Simulation summary

| compound | space group | case | method | result |
|---|---|---|---|---|
| MgCd₄Zn₃S₈ | P3m1 | +1.6% [0001] uniaxial strain | GAM | electron band mass 0.21 mₑ |
| Cr8Ir | I4/mmm | - | rSCAN | density of states within about 0.2 eV of the Fermi energy 0.930 states/eV per atom |